With rev-vdW-DF2, we obtain for the band of the C-C stretch of CH bonded to two C and Zr (mixed with the bend of CH bonded to two C and Zr; the higher in wavenumber of 2 such; 2 modes per cell) at the reacting site after the step O-SiMe3* + ZrCp(NMe2)3 → O-Zr(C5H5)(NMe2)2* + SiMe3(NMe2) (earlier: SiMe3(NMe2) binds at O-H and loses NMe2 as HNMe2) on α-cristobalite SiO2(101) slab bearing 4.9 single silanols (≡Si-OH) per square nanometer of surface (1.6 nm² cell) (remark: such values missed their lab check in r2SCAN+rVV10; the product may have lower forms) a harmonic wavenumber (intensity-weighted mean) of 1363 cm-1.
Calculations on the band of the Hf-N stretch of NH bonded to Hf and Si (one mode per cell) at the reacting site after the step N-H* + HfCl4 → N-HfCl3* + HCl on Si(100)-(2×1) with 0.5 ML NH2 and 0.5 ML H (one of each on every dimer, NH2 all on one side of the row) (1.2 nm² cell) with PBEsol (remark: the product may have lower forms) yield a harmonic wavenumber of 582 cm-1.
Calculations on the band of the bend of OH bonded to two Zn (one mode per cell) at the reacting site before the step O-HfCl3* + H2O → O-HfCl2(OH)* + HCl (earlier: HfCl4 binds at O-H and loses Cl as HCl) on InGaZnO4 (amorphous, surface OH: 6.9 nm⁻²) (1.2 nm² cell) with PBEsol (remark: such values missed their lab check in r2SCAN+rVV10; one small patch, and a learned potential made the glass; other bonds also changed, which the equation doesn't show) yield a harmonic wavenumber of 777 cm-1.
Calculations on the band of the bend of CH bonded to two C and Ru (mixed with the C-C stretch of CH bonded to two C and Ru; the 2nd highest in wavenumber of 7 such; 2 modes per cell) at the reacting site after the step C5H5* → C5H4* + H* (earlier: Cp is adsorbed alone) on uncovered (0001) face of ruthenium (1.0 nm² cell) with r2SCAN+rVV10 (remark: such values missed their lab check in r2SCAN+rVV10; the product may have lower forms) yield a harmonic wavenumber (intensity-weighted mean) of 1241 cm-1.